DFT results

1. gaseous Sn(iPr)⁺, cation of: isopropyltin: ωB97M-V//ωB97X-D3(BJ) ground-state spin multiplicity 1
2. gaseous SnF(OH), name: fluoro(hydroxo)tin: ωB97M-V//ωB97X-D3(BJ) ground-state spin multiplicity 1
3. gaseous CoHF⁻, anion of: fluorohydridocobalt: ωB97M-V//ωB97X-D3(BJ) ground-state spin multiplicity 3
4. gaseous TaO, name: tantalum monoxide: ωB97M-V//ωB97X-D3(BJ) ground-state spin multiplicity 2
5. gaseous WO(OH), name: hydroxooxotungsten: ωB97M-V//ωB97X-D3(BJ) ground-state spin multiplicity 4
6. gaseous Fe(CO)3(NCMe)⁻, anion of: (acetonitrile)tricarbonyliron: ωB97M-V//ωB97X-D3(BJ) ground-state spin multiplicity 2
7. gaseous CoCl2Br⁻, anion of: bromodichlorocobalt: ωB97M-V//ωB97X-D3(BJ) ground-state spin multiplicity 4
8. gaseous RuF6⁻, anion of: ruthenium hexafluoride: ωB97M-V//ωB97X-D3(BJ) ground-state spin multiplicity 4